Task: estimate the r2SCAN+rVV10 result for a slab model of the antipolar orthorhombic Pbca Hf0.5Zr0.5O2 (100) surface (free-standing, 3 cation layers) (indexed on a 10.0 × 5.2 × 5.1 Å cell, Hf and Zr in alternate planes, bare) (remark: the same calculation in HSE06 missed its lab check; it may have no barrier to the lower form; only metastable; the k-mesh can miss a band edge).
Answer: ionization energy (IE) from the bulk VBM to the higher of the two faces' vacuum levels 7.94 eV and bulk-based ionization potential (IP) of the surface with lower E_vac 7.73 eV

Q: What does one-shot HSE06 on r2SCAN+rVV10 orbitals and geometries give for a free-standing (100) film of 6 cation layers cut from non-polar orthorhombic (Pbcn) HfO2 (indexed on a 4.9 × 5.7 × 5.2 Å cell, with 1 × (O replaced by NH) on each face per 30 Å² cell) (remark: this method missed its lab check; sensitive to the arrangement of H; the k-mesh can miss a band edge)?
A: The depth of the bulk valence band maximum below the average of the two surface vacuum levels is 7.66 eV.

Task: estimate the one-shot HSE06 on r2SCAN+rVV10 orbitals and geometries result for a free-standing (011) slab of monoclinic (P21/c) ZrO2 with 4 cation layers (bare) (remark: not checked against measurements; the k-mesh can miss a band edge).
Answer: mean IE of the two faces 7.15 eV, mean of the top- and bottom-surface EAs 1.71 eV and calculated VBM–CBM gap (counting any surface states) 5.44 eV